Calculations on an O atom (bonded to 3 In; 3.16 Å from the defect) at an O vacancy (charge +2; the missing O was bonded to 1 In, 1 Ga and 2 Zn; nearest metals In at 2.3 Å, Zn at 2.4 Å, Zn at 2.5 Å, Ga at 3.1 Å and Zn at 3.2 Å) in amorphous In-Ga-Zn-O (In:Ga:Zn = 4:1:1) with r²SCAN (remark: not checked against measurements; a learned potential made the glass; includes a lasting rearrangement of the glass; without the cell's charged background, about 0.2 eV higher per unit of positive charge; with the core hole its sign may differ) yield an O 1s XPS binding energy shift (initial-state approximation) referenced to the mean of all O sites in the defect-free film of -0.07 eV and an initial-state O 1s core-level binding energy shift relative to the same atom in the defect-free structure of 0.32 eV.
With HSE, we obtain for a phosphorus–fluorine defect pair (P_Si–F_O) in α-quartz SiO2 (#154) (charge +1, spin 1/2, about C1 symmetry, nucleus: O with 2 Si at 1.62 Å, 2.77 Å from the atom with the most spin) (remark: this charge is never the stable one) a ¹⁷O HFC principal value Aii (lowest in magnitude) of -49.5 MHz, a ¹⁷O A-tensor eigenvalue of intermediate magnitude of -49.6 MHz, a ¹⁷O A-tensor eigenvalue of largest magnitude of -81.5 MHz and a core contribution to the ¹⁷O Fermi contact term of 7.65 MHz.
Calculations on the loss of H⁺ and H2O from [Co(C4H5O6)(H2O)4]⁺ to give [Co(C4H4O6)(H2O)3] in water (ligand, in any protonation state: L-tartrate) with ωB97M-V/SMD//B3LYP-D4 with no outer waters and a literature proton hydration energy (remark: this method missed its lab check; the method's mean absolute error on like measurements is 4.1 log units) yield a pKa value at 25 °C of -2.2 and a ΔG°_rxn(25 °C) of -12.5 kJ mol⁻¹.
Calculations on rutile-phase TiO2 containing 1 Al and 1 Sb in place of Ti atoms per 8 formula units (lowest arrangement found, stress-free, space group Cm) with GGA-PBEsol (remark: not checked against measurements) yield a lowest zone-center optical phonon frequency of the 24-atom cell without LO-TO splitting of 33 cm⁻¹ and a frequency of the hardest optical Γ mode in the 24-atom cell with no LO-TO correction of 801 cm⁻¹.